With r2SCAN50+SOC, we obtain for LuInO2F2 [Pc, no. 7] a calculated electronic band gap of 6.9 eV.
With HSE, we obtain for Sr2HfS4 [Pbam, no. 55] (+1% uniaxial strain along [010]) a calculated minimum direct band gap of 2.461 eV.